CaSr2SbBr3 [P4/mmm, no. 123] | r²SCAN | mh* (harmonic average over directions) 0.360 m_0
Ti3ZrS8 [R-3m, no. 166], P = 6 GPa | HISS | theoretical Eg 0.4 eV
YLa2Al [P4mm, no. 99] | PBEsol | ⟨ρλ⟩ (orientational average) 15.83 10⁻¹⁶ Ω m² | basal-plane ρλ 13.13 10⁻¹⁶ Ω m² | ρ × λ parallel to the c axis 26.88 10⁻¹⁶ Ω m² | Poisson's ratio from the Hill-averaged bulk and shear moduli 0.250 | vL (polycrystal) 3.415 km/s | polycrystalline transverse sound velocity 1.972 km/s
IrHfAs [F-43m, no. 216], at the lattice parameters of TiIrAs | HSE06 | theoretical lowest direct bandgap 1.092 eV
Fe2Si [P-3m1], -0.5% biaxial strain in the (0001) plane | SevenNet-l3i5 (machine-learned potential) | strain-induced change in total energy 0.823 meV atom⁻¹ | average in-plane stress (tensile positive) -2.426 GPa
Pb2Sn2S2TeSe [Pm, no. 6] | v2-sregTM | me* 0.28 m_0
Hf2VS3Se3 [P3m1, no. 156] | TASK | total magnetic moment per atom 0.1 μ_B/atom
SnSrSe2 [R-3m, no. 166] | PET-OMat-S (machine-learned potential) | elastic stiffness coefficient c44 36.22 GPa | Poisson's ratio from the Hill-averaged bulk and shear moduli 0.256 | vL (polycrystal) 3.931 km/s | polycrystalline transverse sound velocity 2.250 km/s | θD from elastic constants 239.4 K
KLu2NbO6 [C2/m] | BEEF-vdW | V/N 14 Å³/atom
Al4GeO8 [C2/m, no. 12], -1% [100] uniaxial strain | DSH | theoretical Eg 8.0 eV
NiWTi2 [Fm-3m, no. 225] | r²SCAN | V/N 15 Å³/atom
BaZnGe3 [I4mm] | MS-PBEl | near-Fermi-level density of states (DOS, window half-width ≈ 0.2 eV) 0.303 states/eV per atom
CuBiSeO [P4/nmm, no. 129] | r²SCAN | V/N 17 Å³/atom
MoPtNi2 [I4/mmm] | r²SCAN | enthalpy of formation -0.1 eV/atom
AgSrBa [I4mm, no. 107] | HSE06 | enthalpy of formation -0.2 eV/atom
Fe3Al [Fm-3m] | PET-OMat-S (machine-learned potential) | V/N 12 Å³/atom
Al2PbS4 [I422, no. 97] | PBEsol+SOC | compression modulus 44 GPa
Al4SeS5 [P1] | HSE06 | V/N 23 Å³/atom
Cd3ZnBa2O6 [C2, no. 5] | r²SCAN | me* 0.28 m_0
In2SbSe [P4/mmm, no. 123] | HSE06 | compression modulus 58 GPa
Cu2VTeS3 [Cm] | PBEsol+DMFT | highest long-lived on-site d-electron moment in the paramagnetic (PM) phase 0.106 μ_B | instantaneous d-shell moment (maximum over sites) 1.760 μ_B | mass enhancement factor 1.019
FeIr2Rh2 [Cm] | HSE06 (remark: not the ground state) | V/N 14 Å³/atom
AlPtMoW [F-43m, no. 216] | r²SCAN | V/N 15 Å³/atom
Li2ZnI4 [Cmmm] | r²SCAN (remark: doubtful: two programs disagree under PBEsol; without LO-TO splitting) | highest Γ-point phonon frequency 277 cm⁻¹